Computed values

With LAK on r²SCAN geometries, we obtain for hydrogen-doped α-Ga₂O₃ (R-3c), 2.08% O-site substitution, 1.3×10²¹ cm⁻³ (regularly spaced neutral dopants, constrained to the pristine r2SCAN cell, no SO coupling) (remark: the same calculation in HSE06 missed its lab check) a cc component of the optical mass tensor for undoped host bands rigidly filled to the same electron density of 0.455 m0 and a m_opt,⊥c (undoped host, RBA, matched electron concentration) of 0.430 m0.

Calculations on GaAlAs₂ (space group P-4m2) in which Zn replaces 6.25% of the Ga atoms (6.8×10²⁰ cm⁻³) (ordered alloy, periodically repeated neutral dopants, lattice constants fixed at the undoped r2SCAN values, no SOC) with r²SCAN (remark: the same calculation in HSE06 missed its lab check) yield a conductivity effective mass along c for the undoped host with rigid bands at the same hole concentration of 0.482 m0 and a m_opt,⊥c of the pristine host under rigid-band hole doping to the same carrier concentration of 0.485 m0.

With TASK on r²SCAN geometries, we obtain for P-4m2 InAlP₂ doped with 1.4×10²¹ cm⁻³ Mg (12.5% of the In sites) (ordered alloy, periodically repeated neutral dopants, lattice constants fixed at the undoped r2SCAN values, no SOC) (remark: the same calculation in HSE06 missed its lab check) a conductivity effective mass along c for the undoped host with rigid bands at the same hole concentration of 0.706 m0 and a m_opt,⊥c of the pristine host under rigid-band hole doping to the same carrier concentration of 0.662 m0.

Calculations on InAlP2 (P-4m2) with Be on 6.25% of the Al sites (6.8×10²⁰ cm⁻³) (ordered alloy, periodic array of neutral dopants, at the undoped r2SCAN lattice, no spin-orbit coupling) with LAK on r²SCAN geometries (remark: the same calculation in HSE06 missed its lab check) yield a conductivity effective mass along c for the undoped host with rigid bands at the same hole concentration of 0.775 m0 and a m_opt,⊥c of the pristine host under rigid-band hole doping to the same carrier concentration of 0.668 m0.

With LAK on r²SCAN geometries, we obtain for CdS:Cl (wurtzite, P6₃mc) with Cl replacing 2.78% of the S atoms (5.5×10²⁰ cm⁻³) (regular array of uncharged dopant atoms, r2SCAN+rVV10-optimized cell of the undoped host, spin-orbit effects omitted) (remark: the same calculation in HSE06 missed its lab check) a cc component of the optical mass tensor for undoped host bands rigidly filled to the same electron density of 0.364 m0 and a m_opt,⊥c (undoped host, RBA, matched electron concentration) of 0.393 m0.

With TASK on r²SCAN geometries, we obtain for α-Ga2O3 (R-3c) with Hf on 3.12% of the Ga sites (1.3×10²¹ cm⁻³) (periodic array of neutral dopants, at the undoped r2SCAN lattice, no spin-orbit coupling) (remark: the same calculation in HSE06 missed its lab check) a cc component of the optical mass tensor for undoped host bands rigidly filled to the same electron density of 0.465 m0 and a m_opt,⊥c (undoped host, RBA, matched electron concentration) of 0.438 m0.

Calculations on fluorine-doped α-Ga₂O₃ (R-3c), 4.17% O-site substitution, 2.6×10²¹ cm⁻³ (regularly spaced neutral dopants, constrained to the pristine r2SCAN cell, no SO coupling) with LAK on r²SCAN geometries (remark: the same calculation in HSE06 missed its lab check) yield a cc component of the optical mass tensor for undoped host bands rigidly filled to the same electron density of 0.559 m0 and a m_opt,⊥c (undoped host, RBA, matched electron concentration) of 0.521 m0.

Calculations on CdS:Ga (wurtzite, P6₃mc) with Ga replacing 2.78% of the Cd atoms (5.5×10²⁰ cm⁻³) (regular array of uncharged dopant atoms, r2SCAN+rVV10-optimized cell of the undoped host, spin-orbit effects omitted) with TASK on r²SCAN geometries (remark: the same calculation in HSE06 missed its lab check) yield a cc component of the optical mass tensor for undoped host bands rigidly filled to the same electron density of 0.366 m0 and a m_opt,⊥c (undoped host, RBA, matched electron concentration) of 0.413 m0.

With LAK on r²SCAN geometries, we obtain for InN (space group P63mc) with 2.78% Te occupancy of the N sites (8.9×10²⁰ Te atoms per cm³) (regularly spaced neutral dopants, constrained to the pristine r2SCAN cell, no SO coupling) (remark: the same calculation in HSE06 missed its lab check) a cc component of the optical mass tensor for undoped host bands rigidly filled to the same electron density of 0.391 m0 and a m_opt,⊥c (undoped host, RBA, matched electron concentration) of 0.425 m0.

With r²SCAN, we obtain for ZnO (space group P63mc) with 1.39% P occupancy of the Zn sites (5.9×10²⁰ P atoms per cm³) (ordered neutral dopants, r2SCAN lattice parameters of the pristine host, site symmetry 3m, spin-orbit coupling neglected) (remark: the same calculation in HSE06 missed its lab check) a cc component of the optical mass tensor for undoped host bands rigidly filled to the same electron density of 0.509 m0 and a m_opt,⊥c (undoped host, RBA, matched electron concentration) of 0.530 m0.

With HSE06 on r²SCAN geometries, we obtain for GaAlAs2 (P-4m2) with Mg on 6.25% of the Ga sites (6.8×10²⁰ cm⁻³) (ordered alloy, periodic array of neutral dopants, at the undoped r2SCAN lattice, no spin-orbit coupling) (remark: this method missed its lab check) a conductivity effective mass along c for the undoped host with rigid bands at the same hole concentration of 0.467 m0 and a m_opt,⊥c of the pristine host under rigid-band hole doping to the same carrier concentration of 0.471 m0.

With HSE06 on r²SCAN geometries, we obtain for In-site-doped InN (P63mc, [Ge]/([Ge]+[In]) = 6.25%, N_Ge = 2.0×10²¹ cm⁻³) (regularly spaced neutral dopants, constrained to the pristine r2SCAN cell, no SO coupling) (remark: this method missed its lab check) a cc component of the optical mass tensor for undoped host bands rigidly filled to the same electron density of 0.496 m0 and a m_opt,⊥c (undoped host, RBA, matched electron concentration) of 0.536 m0.

Calculations on R3m-phase InGaZnO₄ doped on the Zn site at Sc/(Sc + Zn) = 11.1 at.% (1.4×10²¹ Sc atoms/cm³) (layered Ga/Zn ordering, periodically repeated neutral impurities, r2SCAN lattice of the pure host crystal, spin-orbit coupling not included) with LAK on r²SCAN geometries (remark: the same calculation in HSE06 missed its lab check) yield a cc component of the optical mass tensor for undoped host bands rigidly filled to the same electron density of 0.518 m0 and a m_opt,⊥c (undoped host, RBA, matched electron concentration) of 0.444 m0.